PBE0-D3(BJ)/SMD//B3LYP-D4 run on the aqueous cleavage of the Si-O bond of Si(CH3)(OH)2-OH (a cluster model of a low-k organosilicate) by OH⁻, 3 further explicit waters, etchant at 1 mol/L, associative path (remark: this method missed its lab check) finished: ΔG of the reactant complex vs. separated reactants (25 °C) = 0.9 kJ/mol, relative Gibbs energy of TS1 (Si-O formation, 25 °C, separated reactants taken as zero) = 53.8 kJ/mol, ΔG of the adduct intermediate with respect to the separate reactants at 25 °C = 43.0 kJ/mol, ΔG‡(TS2) with respect to the separated reactants for Si–O bond scission at 25 °C = 54.5 kJ/mol, ΔG(separated reactants → product complex) at 25 °C = 0.6 kJ/mol
PBE0-D3(BJ)/SMD//B3LYP-D4 run on Si(OH)3-CF3 cluster (modelling a low-k film, as deposited or after a plasma) undergoing Si-C bond cleavage by HF in water, 1 M etchant, 3 more waters treated explicitly, associative channel (remark: this method missed its lab check) finished: ΔG of the reactant complex vs. separated reactants (25 °C) = 11.8 kJ/mol, Gibbs activation energy ΔG‡ of TS1 measured from the separate reactants (2 H transfers with formation of the Si-F bond, 25 °C) = 33.0 kJ/mol, ΔG of the adduct intermediate with respect to the separate reactants at 25 °C = 5.2 kJ/mol, Gibbs free energy change from the separate reactants to transition state 2 (Si–C bond rupture with 3 H transfers) at 25 °C = 84.6 kJ/mol, ΔG(separated reactants → product complex) at 25 °C = -122.5 kJ/mol
ωB97M-V/SMD//B3LYP-D4 run on aqueous MoO2(OH)-OMoO2OH + F⁻ reaction (Mo–O cleavage, MoO3 cluster model), plus 2 explicit H2O, etchant conc. 1 M, route beginning with attachment of the incoming group to the metal (remark: this method missed its lab check; includes the metal's uptake of water; the metal may hold too few waters; forms with a further bridge, which can be much lower, were left out) finished: ΔG of the reactant complex vs. separated reactants (25 °C) = -29.2 kJ/mol, first transition-state free energy with respect to infinitely separated reactants (molybdenum–fluorine bond formation and hydrogen transfer, 25 °C) = -23.2 kJ/mol, Gibbs free energy of the intermediate (bond intact, new non-water ligand on the metal) relative to the separated reactants at 25 °C = -62.6 kJ/mol, ΔG_TS2 (Mo-O breaking + H transfer, T = 25 °C, relative to the free reactants) = -16.6 kJ/mol, ΔG(separated reactants → product complex) at 25 °C = -37.4 kJ/mol
LC-ωPBE-D3(BJ)/SMD//B3LYP-D4 run on aqueous reaction in which HF breaks the Ge-Ge bond of the Ge model cluster Ge(GeH3)(OH)2-GeH3, 1 M etchant, 4 more waters treated explicitly, associative channel (remark: this method missed its lab check) finished: ΔG of the reactant complex vs. separated reactants (25 °C) = 20.4 kJ/mol, Gibbs free energy of the first intermediate (adduct) relative to the separated reactants at 25 °C = 54.5 kJ/mol, G(TS2) − G(separated reactants) for the Ge–Ge bond-breaking step at 25 °C = 150.2 kJ/mol, second-intermediate free energy referenced to the free reactants (bond broken, entering group bonded to the centre, 25 °C) = 143.5 kJ/mol, ΔG(separated reactants → product complex) at 25 °C = 4.8 kJ/mol
LC-ωPBE-D3(BJ)/SMD//B3LYP-D4 run on Zr-N cleavage by aqueous HF2⁻ etchant on surface-oxidized Zr nitride (surface cluster model ZrF3-NH2), plus 3 explicit H2O, etchant conc. 1 M, route beginning with attachment of the incoming group to the metal (remark: this method missed its lab check; includes the metal's uptake of water; the metal may hold too few waters) finished: ΔG of the reactant complex vs. separated reactants (25 °C) = -138.1 kJ/mol, first transition-state free energy with respect to infinitely separated reactants (zirconium–fluorine bond formation and hydrogen transfer, 25 °C) = -109.6 kJ/mol, G(first intermediate) − G(separated reactants) at 25 °C (intermediate with the bond intact and a new non-water group on the metal) = -172.0 kJ/mol, ΔG of TS2 vs. separated reactants (Zr–F formation, 25 °C) = -146.5 kJ/mol, relative free energy of the bond-intact second intermediate bearing a new non-aqua ligand on the metal (25 °C, sum of isolated reactants set to zero) = -205.2 kJ/mol, Gibbs free energy change from the isolated reactants to transition state 3 (zirconium–nitrogen bond scission) at 25 °C = -158.0 kJ/mol
ωB97M-V/SMD//B3LYP-D4 run on the aqueous cleavage of the Si-F bond of Si(OH)3-F by OH⁻, 2 further explicit waters, etchant at 1 mol/L, associative path (remark: this method missed its lab check) finished: ΔG of the reactant complex vs. separated reactants (25 °C) = -34.0 kJ/mol, first transition-state free energy with respect to infinitely separated reactants (silicon–oxygen bond formation and hydrogen transfer, 25 °C) = 15.9 kJ/mol, ΔG of the adduct intermediate with respect to the separate reactants at 25 °C = -34.1 kJ/mol, ΔG‡(TS2) with respect to the separated reactants for Si–F bond scission at 25 °C = -28.9 kJ/mol, ΔG(separated reactants → product complex) at 25 °C = -48.9 kJ/mol
LC-ωPBE-D3(BJ)/SMD//B3LYP-D4 run on aqueous Ti(OH)3-OTi(OH)3 + F⁻ reaction (Ti–O cleavage, TiO2 cluster model), 1 further explicit water, 1 mol/L etchant, metal-first pathway (the new group binds the metal first) (remark: this method missed its lab check; includes the metal's uptake of water; the metal may hold too few waters; with so few waters the separated reactants lie too high, so the etchant seems too reactive; forms with a further bridge, which can be much lower, were left out) finished: ΔG of the reactant complex vs. separated reactants (25 °C) = -26.1 kJ/mol, relative Gibbs energy of TS1 (Ti-F formation, 25 °C, separated reactants taken as zero) = -4.8 kJ/mol, Gibbs free energy of the intermediate (bond intact, new non-water ligand on the metal) relative to the separated reactants at 25 °C = -48.7 kJ/mol, ΔG‡(TS2) with respect to the separated reactants for Ti–O bond scission at 25 °C = -5.4 kJ/mol, ΔG(separated reactants → product complex) at 25 °C = -21.9 kJ/mol
ωB97M-V/SMD//B3LYP-D4 run on HCl-mediated In–O bond scission in [In(OH)3–OSi(OH)3]⁻ (In silicate cluster model) in water, extra explicit H2O: 3, etchant: 1 mol/L, preassociated, pathway: metal binds incoming ligand first (remark: this method missed its lab check; includes the metal's uptake of water; the metal may hold too few waters; forms with a further bridge, which can be much lower, were left out) finished: ΔG of the reactant complex vs. separated reactants (25 °C) = -65.3 kJ/mol, ΔG‡ of TS2 (2 H transfers) measured from the separated reactants at 25 °C = -47.9 kJ/mol